Calculated properties

the CoPd (10-10) surface in R-3m (4.6 Å thick layer) was studied in PBEsol, where its E_surf equals 2.0 J m⁻².

The (11-20) surface of TaVN2 in P-6m2 (7.2 Å film) was studied in SevenNet-0 (machine-learned potential), where its E_surf equals 1.8 J m⁻².

Within r2SCAN, the Hf5ZrN6 (100) surface in C2/m (14.5 Å thick layer) (remark: doubtful: it includes the strain energy of another functional's geometry) is found to have an E_surf of 3.0 J m⁻².

Within rVV10, the (11-20) surface of Li2SnN2 in P-3m1 (9.8 Å film) (remark: doubtful: it includes the strain energy of another functional's geometry) is found to have an E_surf of 1.5 J m⁻².